DFT results

CaPd2Al10 in Cmcm by r2SCAN meta-GGA → reflectance (450 nm) 70 %, reflectance (550 nm) 68 %, reflectance (633 nm) 71 %, reflectance (650 nm) 71 %
Ag4SBr2 in P21/m by r2SCAN+rVV10 → field gradient Vzz (S) -8.23 ×10²¹ V/m², field gradient's asymmetry (S) 0.55, quadrupole coupling size (S) 13.8 MHz, highest NQR line (S) 7.25 MHz
Mg8PtAu2 in C2/m by r2SCAN meta-GGA → permittivity at 633 nm (ε1) -13, permittivity at 633 nm (ε2) 19
LaRu2GeN in Cmcm by r2SCAN meta-GGA → electrons per atom (filled shells, Ge 4s) 1.3, band centre from the Fermi level (filled shells, Ge 4s) -9.45 eV, electrons per atom (filled shells, Ge 4p) 2.7, band centre from the Fermi level (filled shells, Ge 4p) -3.61 eV, electrons per atom (filled shells, N 2p) 3.8, band centre from the Fermi level (filled shells, N 2p) -5.45 eV
LiSr3PtO6 in R-3c by r2SCAN meta-GGA → field gradient Vzz (Li) -0.06 ×10²¹ V/m², field gradient's asymmetry (Li) 0.00, quadrupole coupling size (Li) 0.056 MHz, highest NQR line (Li) 0.028 MHz, field gradient Vzz (Sr) 4.04 ×10²¹ V/m², field gradient's asymmetry (Sr) 0.94
CsNaPdAs2 in Cmcm by r2SCAN+rVV10 → mean electron effective mass 0.93 m_e
Rb2PtAs in Cmcm by r2SCAN+rVV10 → nearest neighbours (Pt–As) 2.43 Å, nearest neighbours (Rb–As) 3.45 Å
Mg3In4Ga2 in C2/c by r2SCAN meta-GGA → states at the Fermi level 0.38 per eV per atom
SnIrS in P21/c by r2SCAN meta-GGA → distance to the next valence band 0.80 eV
Bi(N3)3 in P-1 by r2SCAN shifted to the HSE06 gap + SOC → refractive index at long wavelengths 2.34, electronic permittivity 5.49, refractive index at 589 nm 2.54, birefringence at long wavelengths 0.397, birefringence at 589 nm 0.465, onset of direct absorption at 1 per μm 2.74 eV
YCu6Ga4 in P-6m2 by r2SCAN meta-GGA → resistivity times mean free path along worst axis 15.2 ×10⁻¹⁶ Ω m²
BiNb2O6 in C2/m by r2SCAN meta-GGA → bulk modulus 126 GPa
Tl3TiF6 in Immm by r2SCAN+U → electron density of states mass 1.4 m_e, effective density of conduction states at 300 K 4e+19 per cm³, distance to the next conduction band of its spin 0.34 eV, distance to the conduction bottom of the other spin 0.02 eV, hole mass 23 m_e, hole density of states mass 15 m_e
MnAlP in Pnma by r2SCAN meta-GGA → interband ε2 (3 eV) 19, interband ε2 (5 eV) 12
BaAg2S2 in I4/mmm by r2SCAN meta-GGA → mean Bader basin volume (Ag) 18.6 Å³, mean Bader basin volume (Ba) 26.4 Å³, mean Bader basin volume (S) 25.1 Å³
LaMg2PtGe in I4mm by r2SCAN meta-GGA → field gradient Vzz (La) 13.0 ×10²¹ V/m², field gradient's asymmetry (La) 0.00, quadrupole coupling size (La) 64.9 MHz, highest NQR line (La) 13.9 MHz, field gradient Vzz (Mg) 0.96 ×10²¹ V/m², field gradient's asymmetry (Mg) 0.36
BiN2F5 in Immm by r2SCAN+rVV10 shifted to the HSE06 gap → refractive index at 589 nm (along a) 1.45, refractive index at 589 nm (along b) 1.61, refractive index at 589 nm (along c) 1.55
NaAlTe2 in I4/mcm by r2SCAN+rVV10 → density 4.42 g/cm³
Mg3Ag2Al4 in C2/m by r2SCAN meta-GGA → absorption of a small sphere in water (400 to 700 nm) 8.4 μm²/μm³, absorption of a small sphere in water (700 to 1350 nm) 2.4 μm²/μm³
LaAsS in Pnma by r2SCAN meta-GGA → mean Bader charge (La) 1.82 e, mean Bader charge (As) -0.53 e, mean Bader charge (S) -1.29 e
CaCu3Ni4O12 in Im-3 by r2SCAN+U → formation energy -1.04 eV/atom
ordered NbW0.25Mo0.75 in P4/mmm by r2SCAN meta-GGA → formation energy -0.11 eV/atom
CaLaAg3 in Cmcm by r2SCAN meta-GGA → nearest neighbours (Ag–Ag) 2.73 Å, nearest neighbours (Ca–Ag) 3.09 Å, nearest neighbours (La–Ag) 3.34 Å
Hf3PTe3 in I4132 by r2SCAN meta-GGA → mean Bader basin volume (Hf) 14.7 Å³, mean Bader basin volume (P) 23.7 Å³, mean Bader basin volume (Te) 34.8 Å³